At the DFT (r2SCAN) level, NiPd5Cu2 (Pbam) shows a V_zz(Ni) of 2.43 ×10²¹ V/m², an EFG asymmetry parameter η at the Ni site of 0.91, a Ni NQCC (absolute value) of 9.51 MHz, a max. NQR freq. (Ni) of 5.37 MHz, a V_zz(Cu) of -0.67 ×10²¹ V/m² and an EFG asymmetry parameter η at the Cu site of 0.58. At the DFT (r2SCAN) level, Rh2AuSi (P4/mmm) shows an unscreened intraband plasma energy of 5.63 eV, a minimum unscreened ħω_p over polarizations of 4.42 eV, a lowest plasmon energy of 18.65 eV, a plasmonic FOM (−Re ε/Im ε) at 633 nm of 0.02, a solar absorptivity of the opaque material of 39 % and a daylight transmittance of a 10 nm film of 21 %. According to r2SCAN+U, MgCrV(PO4)2F2 (P-1) has a mean atomic volume of 11.6 A^3/atom. According to DFT (r2SCAN), Ca2ScPd5Zn2 (P4/mbm) has a mean atomic volume of 18.0 A^3/atom.